crystal, space group, system, method, remark, result
chalcopyrite MgGeAs2, -, -, "PBEsol, with HSE06's band energies", -, "momentum relaxation time of holes 110 fs; hole mobility along c, where the crystal is tetragonal, trigonal or hexagonal 890 cm²/(V s); hole mobility from full matrix elements, along the best axis 890 cm²/(V s); size of the Seebeck coefficient with 10¹⁸ holes per cm³, by that model 310 μV/K; holes' density-of-states mass on HSE06's bands 0.34 mₑ; electron mobility in the basal plane, where the crystal is tetragonal, trigonal or hexagonal 3600 cm²/(V s)"
PbSi3O8, "P3221, No. 154", -, hybrid DFT (HSE06), -, calculated band gap 3.99 eV
AuGeTe, "P213, No. 198", -, r²SCAN+rVV10, -, "spin polarisation of the current, negative for the minority spin 0.00 %; root-mean-square Fermi velocity 5.26 10⁵ m/s; lowest plasma frequency of any direction 3.63 eV; resistivity times mean free path 21.4 10⁻¹⁶ Ω m²; resistivity times mean free path, along the best axis 21.4 10⁻¹⁶ Ω m²; resistivity times mean free path, along the worst axis 21.4 10⁻¹⁶ Ω m²"
AgCu2AsTe4, "I-42m, No. 121", -, r²SCAN+rVV10, -, volume 27.5 Å³ per atom
Y2Pt2O7 (yttrium platinum oxide), "Fd-3m, No. 227", "gap: HSE06, wavelength: 276, period: 100, width: 30, height: 150", "r²SCAN with the gap of HSE06, with independent particles", -, film's refractive index n at 276 nm 3.29; film's extinction coefficient k at 276 nm 0.29
Zn2Al2S5 (zinc aluminum sulfide), "P21, No. 4", -, hybrid DFT (HSE06), -, formation energy -1.11 eV per atom
ZnFeCrO4 (zinc iron chromium oxide), "Imma, No. 74", -, DFT (r2SCAN), the magnetic order is undecided, largest atomic moment 3.91 μB; magnetisation 0.32 T; lead of parallel spins over the best other order -63 meV per magnetic atom
Be5Te3Se2, "I-4m2, No. 119", -, DFT (r2SCAN), -, density 4.77 g/cm³; energy above competing phases 34 meV/atom; cohesive energy 3.71 eV/atom
TaNbS4 (tantalum niobium sulfide), "Pm, No. 6", -, r²SCAN+rVV10, -, magnetic moment 0.00 μB per atom
BiCuTe2 (bismuth copper telluride), "Pnma, No. 62", (001) slab, DFT (r2SCAN), -, ionization energy 5.02 eV
K4ReO5 (potassium rhenium oxide), "I4, No. 79", (110) slab, DFT (r2SCAN), may be polar, surface energy 0.39 J/m²
FeRh4Si2, R-3m, -, "r²SCAN, for the best-conducting or the mean polarisation", above a zero of ε1 at 0.58 eV that is too damped to count, energy of the lowest plasmon for the best-conducting or the mean polarisation 20.59 eV
Tm-Zr-Pb compound TmZr2Pb, "Cmcm, No. 63", -, isotropic Eliashberg theory in r²SCAN, -, superconducting temperature by isotropic Eliashberg theory in r2SCAN 0.0 K
Tl3TaO4 (thallium tantalum oxide), "P63, No. 173", (12-30) slab, DFT (r2SCAN), -, surface energy 0.15 J/m²
GaNb3O9 (gallium niobium oxide), "Pmc21, No. 26", element: Nb, "r²SCAN, with a core hole", -, mean Nb 3d5/2 binding energy with a core hole 204.55 eV; range of the Nb 3d5/2 binding energies over the sites 0.22 eV
Sr2FeAl3O8 (strontium iron aluminum oxide), "P21, No. 4", (110) slab, DFT (r2SCAN), -, surface energy 1.36 J/m²
orthorhombic CaVO3(100) surface, "Pnma, No. 62", -, DFT (r2SCAN), -, work function 4.08 eV
Mg3CdO4 (magnesium cadmium oxide), "Pmn21, No. 31", -, DFT (r2SCAN), -, formation energy -2.44 eV per atom
BaGe2O5, "Cmce, No. 64", -, "AMSET without the carriers' screening of phonons (r²SCAN's bands fitted to HSE06's, with spin-orbit coupling)", -, share of polar phonons in the pure crystal's scattering of holes at 600 K 96 %; ratio of the best axis's peak power factor with holes at 600 K by AMSET to the worst axis's at that doping 175.6; peak power factor with holes at 600 K by AMSET along the best axis 2.8 μW/(cm K²); conductivity with 10¹⁹ holes per cm³ at 600 K by AMSET 1 S/cm; mobility with 10¹⁹ holes per cm³ at 600 K by AMSET 1 cm²/(V s)
MgCd2Te3 (magnesium cadmium telluride), "Imm2, No. 44", -, DFT (r2SCAN), -, calculated least direct gap 1.74 eV
NaMg2F5 (sodium magnesium fluoride), "Cmcm, No. 63", temperature: 300, Boltzmann equation in r²SCAN, -, "mean lattice thermal conductivity in r2SCAN at 300 K 2.88 W/(m K); lattice thermal conductivity in its worst direction at 300 K by the Boltzmann equation in r2SCAN 2.70 W/(m K); ratio of the best direction's lattice thermal conductivity to the worst's at 300 K by the Boltzmann equation in r2SCAN 1.18; mean width of the phonons, as a share of their frequency, at 300 K by the Boltzmann equation in r2SCAN 5.65 %; share of the lattice thermal conductivity that is tunnelling between modes at 300 K by the Boltzmann equation in r2SCAN 21.78 %"
NiTeO3, "Pnma, No. 62", "temperature: 300, grain: 20, mass of: Te, mass: 72.6", "Boltzmann equation in r²SCAN+U, with Te's mass set to 72.6", without scattering by spins, "mean lattice thermal conductivity at 300 K by the Boltzmann equation in r2SCAN+U, with one element's mass changed 4.95 W/(m K); lattice thermal conductivity in its best direction at 300 K by the Boltzmann equation in r2SCAN+U, with one element's mass changed 5.23 W/(m K); lattice thermal conductivity in its worst direction at 300 K by the Boltzmann equation in r2SCAN+U, with one element's mass changed 4.70 W/(m K); ratio of the best direction's lattice thermal conductivity to the worst's at 300 K by the Boltzmann equation in r2SCAN+U, with one element's mass changed 1.11; mean lattice thermal conductivity with one isotope of each element at 300 K by the Boltzmann equation in r2SCAN+U, with one element's mass changed 5.00 W/(m K); lattice thermal conductivity along a at 300 K by the Boltzmann equation in r2SCAN+U, with one element's mass changed 4.91 W/(m K)"
MgSb2Te4, R-3m, -, "Meep, on r²SCAN+rVV10 with the gap of HSE06", -, wire-grid extinction ratio at 193 nm 11.8 dB; wire-grid transmittance at 193 nm 24 %
Sb4TeSe2, R-3m, (10-11) surface, r²SCAN+D4, -, surface energy 0.45 J/m²
FeTaO4 (iron tantalum oxide), "P2/c, No. 13", -, DFT (r2SCAN), -, calculated band gap 1.77 eV
Ti-Re compound Ti2Re, "P-3m1, No. 164", (21-30) slab, DFT (r2SCAN), -, surface energy 2.62 J/m²
Ag-Zn-In compound Ag3ZnIn, "P-1, No. 2", (112) slab, DFT (r2SCAN), -, work function 4.31 eV
orthorhombic BaZn2As2(001) surface, -, -, DFT (r2SCAN), -, ionization energy 3.15 eV
CuCd2GaSe2S2, "Cm, No. 8", -, r²SCAN+rVV10, -, formation energy -0.59 eV per atom
Ruddlesden-Popper Ba2PbO4, "I4/mmm, No. 139", "gap: HSE06, wavelength: 589, thickness: 500", DFT (r2SCAN), -, calculated Kane energy of the transition across the least direct gap 0.79 eV
Sc2SiS, "R-3m, No. 166", temperature: 300, Boltzmann equation in the hybrid HSE06, "without scattering by electrons; metallic, and in good metals electrons carry most of the heat; the lattice part leaves out scattering by electrons, so may be too high", mean lattice thermal conductivity at 300 K by the Boltzmann equation in HSE06 14.47 W/(m K); lattice thermal conductivity in HSE06 at 300 K in the worst direction 14.35 W/(m K); ratio of the lattice thermal conductivity in HSE06 at 300 K in the best direction to that in the worst 1.03
PSe2, P21, -, hybrid DFT (HSE06), -, calculated band gap 1.67 eV